DFT-r2SCAN run on IrO2 in P42/mnm, rutile-type structure, in tension along [110], other stresses relaxed finished: stiffness of the softest long-wavelength acoustic wave (at 10% tensile strain) = 28.2 GPa, stiffness of the softest long-wavelength acoustic wave (at 12.5% tensile strain) = 26.6 GPa
DFT-r2SCAN run on cubic TaC in Fm3̄m, fully relaxed (110)[11̄0] shear deformation finished: stiffness of the softest long-wavelength acoustic wave (at 7% shear strain) = 155.2 GPa
DFT-r2SCAN run on tetragonal TaAl₃ in I4/mmm, D022 structure, uniaxial tension along [001] at a constant hydrostatic pressure of 8 GPa, all other stress components relaxed, stress and strain measured from the hydrostatic state finished: stiffness of the softest long-wavelength acoustic wave (at 15% tensile strain) = 37.1 GPa
DFT-r2SCAN run on cubic PtAl₂ in Fm3̄m, CaF2 prototype, uniform dilation under tensile load (remark: past the first instability in r2SCAN) finished: stiffness of the softest long-wavelength acoustic wave (at 12% mean linear strain) = 19.0 GPa
DFT-r2SCAN run on cubic ZrN in Fm3̄m, relaxed (110)[11̄0] shear, constant hydrostatic P = 4 GPa, stress and strain measured from the pressurized state finished: stiffness of the softest long-wavelength acoustic wave (at 10.5% shear strain) = 85.6 GPa
DFT-r2SCAN run on cubic AlSb in F4̄3m, fully relaxed (111)[1̄1̄2] shear deformation finished: stiffness of the softest long-wavelength acoustic wave (at 28% shear strain) = 1.4 GPa
DFT-r2SCAN run on orthorhombic Cu₃Sn in Pmmn, D0a, b < c < a, uniaxial tension along [001], other stresses relaxed finished: stiffness of the softest long-wavelength acoustic wave (at 15% tensile strain) = 14.5 GPa
DFT-r2SCAN run on cubic NiSi₂ in Fm3̄m, CaF2-type, under pure shear stress on (111) along [112̄] finished: stiffness of the softest long-wavelength acoustic wave (at 23.8% shear strain) = 12.3 GPa
DFT-r2SCAN run on hexagonal ZnO in P6₃mc, wurtzite, [0001] tension at a fixed hydrostatic pressure of 4 GPa, other stress components relaxed, stress and strain relative to the hydrostatic state finished: stiffness of the softest long-wavelength acoustic wave (at 18.8% tensile strain) = 13.1 GPa
DFT-r2SCAN run on tetragonal TiAl in P4/mmm, L1_0 phase under (001) equibiaxial tension with the out-of-plane stress relaxed (remark: run without spin, though a magnetic state lies lower at the highest stress) finished: stiffness of the softest long-wavelength acoustic wave (at 4% biaxial strain) = 31.2 GPa, stiffness of the softest long-wavelength acoustic wave (at 6% biaxial strain) = 24.5 GPa
DFT-r2SCAN run on SrF2 in Fm-3m, fluorite-type structure, in shear on (001) along [100], other stresses relaxed finished: stiffness of the softest long-wavelength acoustic wave (at 21% shear strain) = 19.3 GPa, stiffness of the softest long-wavelength acoustic wave (at 24.5% shear strain) = 14.2 GPa